Computed values

With rev-vdW-DF2, we obtain for C8H6Br2N2 in Pca21 a calculated minimum vertical band gap of 2.894 eV.
Calculations on La₂STeH₂ in P-3m1, no. 164 (+3% uniaxial strain along [1-100], other dimensions held) with evGW0@r2SCAN yield a calculated minimum vertical band gap of 3.107 eV.
Calculations on Rb₂ZnCl₂Br₂ in I4/mmm, no. 139 with WC yield a calculated minimum vertical band gap of 2.979 eV.
With HSE06, we obtain for PbBi₂HfO₆ in R3, no. 146 (on the lattice of CaBi2HfO6) a calculated minimum vertical band gap of 3.471 eV.
Calculations on GeH4 in C2/c (at 2 GPa) with GW (G₀W₀@HSE06) yield a calculated minimum vertical band gap of 8.760 eV.
Calculations on In₃Ga₂BP₆ in P3m1, no. 156 (on the lattice of In3Ga2BAs6) with HSE06 yield a calculated minimum vertical band gap of 0.431 eV.
With r²SCAN, we obtain for Na₈Mo₂N₄SO₃ in P1, no. 1 a calculated minimum vertical band gap of 2.740 eV.
Calculations on C₂H₆Hg in P2₁/c, no. 14 with optB88-vdW yield a calculated minimum vertical band gap of 4.243 eV.
Calculations on C8H14O4 in P1 with HSE06+D3(BJ) (remark: doubtful: the cell may not be fully relaxed) yield a calculated minimum vertical band gap of 6.907 eV and an orientationally averaged effective hole mass (harmonic average) of 3.072 m_e.
With HSE06, we obtain for Cs₂InBiBr₆ in Fm-3m, no. 225 (-1% biaxial strain in the (001) plane) a calculated minimum vertical band gap of 1.181 eV, an orientationally averaged effective hole mass (harmonic average) of 0.099 m_e, a strain energy of 0.999 meV per atom and a mean in-plane stress σ∥ (positive = tensile) of -0.392 GPa.
With HSE06, we obtain for ordered GeZr₀.₅Ti₀.₅O₃ in Pm, no. 6 a calculated minimum vertical band gap of 3.867 eV.
With r²SCAN, we obtain for MgTiN₂ in I-42d, no. 122 a calculated minimum vertical band gap of 3.094 eV.